First-principles data

Si3N4/GaN stack with interfaces on the polar GaN faces, N vacancy (charge 0; spin moment 1 μB; 5.1 Å into the amorphous Si3N4 from the interface at the Ga face (0001) of GaN; nearest its centre are Si at 1.4 Å, Si at 2.0 Å and N at 2.7 Å) in a stack by PBEsol on HSE06 geometries (remark: atoms' shifts narrowly missed their lab check; one small model of the interface; includes a wider rearrangement of the stack; atoms move off their sites; a lower structure may be missing) => initial-state Si 2p binding-energy shift caused by the defect (one atom 3.1 Å from the defect's centre, the lower in value of 2 sorts there) -0.80 eV, initial-state Si 2p binding-energy shift caused by the defect (one atom 3.1 Å from the defect's centre, the higher in value of 2 sorts there) -0.26 eV, initial-state N 1s binding-energy shift caused by the defect (mean over 2 atoms 3.1 Å from the defect's centre, the 3rd highest in value of 3 sorts there) -0.33 eV, initial-state N 1s binding-energy shift caused by the defect (one atom 3.1 Å from the defect's centre, the 2nd highest in value of 3 sorts there) -0.14 eV, initial-state N 1s binding-energy shift caused by the defect (one atom 3.1 Å from the defect's centre, the highest in value of 3 sorts there) 0.11 eV, initial-state N 1s binding-energy shift caused by the defect (one atom 3.2 Å from the defect's centre, the lower in value of 2 sorts there) -0.60 eV
SiO2 on (111)-oriented Si, Si dangling bond (backed by two O and one Si) (charge +1; 1.2 Å into the amorphous SiO2 from the interface; nearest its centre are Si at 0.0 Å, O at 1.6 Å and O at 1.6 Å) in a stack by PBEsol on HSE06 geometries (remark: atoms' shifts narrowly missed their lab check; one small model of the interface) => initial-state Si 2p binding-energy shift caused by the defect (one atom 0.0 Å from the defect's centre) 1.99 eV, initial-state O 1s binding-energy shift caused by the defect (mean over 2 atoms 1.6 Å from the defect's centre) 1.51 eV, initial-state Si 2p binding-energy shift caused by the defect (one atom 2.3 Å from the defect's centre) 1.11 eV, initial-state Si 2p binding-energy shift caused by the defect (one atom 3.1 Å from the defect's centre) 0.81 eV, initial-state Si 2p binding-energy shift caused by the defect (one atom 3.2 Å from the defect's centre) 0.81 eV, initial-state O 1s binding-energy shift caused by the defect (one atom 3.2 Å from the defect's centre) 0.63 eV
4H-SiC slab with SiO2-covered polar surfaces, Si vacancy (charge +1; spin moment 1 μB; 5.8 Å into the 4H-SiC from the interface at the Si face (0001) of 4H-SiC; nearest its centre are C at 0.5 Å, C at 1.6 Å and C at 1.7 Å) in a stack by PBEsol on HSE06 geometries (remark: atoms' shifts narrowly missed their lab check; one small model of the interface; atoms move off their sites) => initial-state Si 2p binding-energy shift caused by the defect (mean over 2 atoms 3.0 Å from the defect's centre, the higher in value of 2 sorts there) 0.47 eV, initial-state Si 2p binding-energy shift caused by the defect (mean over 2 atoms 3.1 Å from the defect's centre, the 3rd highest in value of 3 sorts there) 0.25 eV, initial-state Si 2p binding-energy shift caused by the defect (mean over 2 atoms 3.1 Å from the defect's centre, the 2nd highest in value of 3 sorts there) 0.35 eV, initial-state Si 2p binding-energy shift caused by the defect (one atom 3.1 Å from the defect's centre, the highest in value of 3 sorts there) 0.86 eV, initial-state Si 2p binding-energy shift caused by the defect (one atom 3.2 Å from the defect's centre, the lower in value of 2 sorts there) 0.79 eV, initial-state Si 2p binding-energy shift caused by the defect (one atom 3.2 Å from the defect's centre, the higher in value of 2 sorts there) 0.85 eV